Simulation summary

Calculations on TeAsCl [P6_3mc] (uniaxial [1-100] strain of +1.2%) with PET-MAD-S 1.6+D3(BJ) (machine-learned potential) (remark: without LO-TO splitting) yield an ω_max(Γ) of 270 cm^-1.